Simulation summary

| Compound | Space group | Theory | Formation energy [eV/atom] |
|---|---|---|---|
| BaLaLi10 | Pmmm | DFT-PBE | 0.09 |